Computed values

DFT-PBEsol predicts that Sc3InGaN5 (Cm) (+2.4% biaxial strain in the (001) plane) has a longest center-to-vertex distance in the Sc coordination polyhedron of 2.302 Å and a lattice strain perpendicular to the (001) planes of -1.858 %.
DFT-PBE predicts that PbSc2S4 (No. 62) (under uniaxial strain of +1% in the [001] direction) has a longest center-to-vertex distance in the Sc coordination polyhedron of 2.664 Å and an average Poisson strain of -0.335 %.
DFT-PBEsol predicts that TaScMg2 (No. 25) (+1.6% (001) biaxial strain) has a longest center-to-vertex distance in the Sc coordination polyhedron of 3.200 Å and a lattice strain perpendicular to the (001) planes of -1.463 %.
DFT-PBEsol gives LaScAl2O6 (Imm2) a longest center-to-vertex distance in the Sc coordination polyhedron of 2.166 Å.
DFT-PBEsol predicts that Sn4NbSc (No. 22) (+1% (010) biaxial strain) has a longest center-to-vertex distance in the Sc coordination polyhedron of 3.212 Å and a lattice strain perpendicular to the (010) planes of -0.351 %.
r²SCAN+D3(BJ) predicts that ScSbSeTe2 (No. 11) (-1.5% (001) biaxial strain) has a longest center-to-vertex distance in the Sc coordination polyhedron of 3.036 Å and a lattice strain perpendicular to the (001) planes of 1.462 %.
DFT-PBEsol predicts that Sc4HfZrO10 (Amm2) (-0.5% biaxial strain in the (001) plane) has a longest center-to-vertex distance in the Sc coordination polyhedron of 2.276 Å and a lattice strain perpendicular to the (001) planes of 0.418 %.
DFT-PBE gives InScBaSi2 (No. 65) a longest center-to-vertex distance in the Sc coordination polyhedron of 2.874 Å.
DFT (LDA) gives Y2Sc4InN7 (Cm) (-1.5% uniaxial strain along [100]) a longest center-to-vertex distance in the Sc coordination polyhedron of 2.306 Å and an average Poisson strain of 0.377 %.
DFT-r2SCAN gives AlScN2 (No. 8) (under uniaxial strain of -1.5% in the [001] direction) a longest center-to-vertex distance in the Sc coordination polyhedron of 2.193 Å and an average Poisson strain of 0.468 %.
DFT-r2SCAN predicts that AlScYN3 (No. 44) has a longest center-to-vertex distance in the Sc coordination polyhedron of 2.337 Å.
DFT-r2SCAN predicts that YScGa4N6 (Cm) (+1.6% biaxial strain in the (100) plane) has a longest center-to-vertex distance in the Sc coordination polyhedron of 2.135 Å and a lattice strain perpendicular to the (100) planes of -1.606 %.
DFT-PBEsol gives In2Sc5N7 (No. 12) (-0.8% (010) biaxial strain) a longest center-to-vertex distance in the Sc coordination polyhedron of 2.263 Å and a lattice strain perpendicular to the (010) planes of 0.429 %.
DFT-PBEsol gives YScTa2O8 (P2) (+1.5% biaxial strain in the (001) plane) a longest center-to-vertex distance in the Sc coordination polyhedron of 2.227 Å and a lattice strain perpendicular to the (001) planes of -1.123 %.
DFT-PBE predicts that AlInScN3 (No. 44) has a longest center-to-vertex distance in the Sc coordination polyhedron of 2.325 Å.
DFT-PBEsol predicts that Ti2ScYO7 (No. 5) (under uniaxial strain of -1% in the [100] direction) has a longest center-to-vertex distance in the Sc coordination polyhedron of 2.214 Å and an average Poisson strain of 0.475 %.